DFT results

formula & symmetry & case & functional & result & measured \\
\hline
germanium monosulfide (GeS) & - & two-dimensional (2D) nanosheet & LDA & VBM depth below vacuum 4.75 eV & - \\
Ag2CuAl3 & P3m1 & neutral Cu vacancy, 24-atom cell & GGA-PBE & average displacement of first-nearest-neighbor atoms away from the defect site -0.030 Å; maximum atomic displacement in the host lattice 0.072 Å & - \\
titanium dioxide (anatase) & - & (110) surface plane, 6.7 Å thick & HSE & calculated band gap E_g 3.61 eV & bulk TiO2 (anatase, I41/amd): band gap 3.2 eV \\
rock-salt rubidium fluoride (001) surface & Fm-3m & 16.8 Å thick & HSE06@PBE & electron affinity 0.65 eV & - \\
IrPtSi2 & Pmn21 & - & GGA-PBEsol & density of states N(E) averaged over approximately E_F ± 0.4 eV 0.150 states/eV per atom & - \\
PbBr2 & - & sheet & GGA-PBEsol & average in-plane Young's modulus Y_2D 14.06 N/m & - \\
tetragonal barium iron tantalate (Ba2FeTaO6) & P4/mmm & point defect H_O (next to 2 Fe), 4.17% H substitution & LDA & density of states N(E) averaged over approximately E_F ± 0.4 eV 0.279 states/eV per atom; spin polarization near the Fermi level -49.32 % & - \\
o-hafnium oxide (100) surface & Pca2_1 & 5.2 Å thick & optB86b-vdW & electron affinity 3.50 eV & HfO2 (phase not stated): electron affinity 2.5 eV \\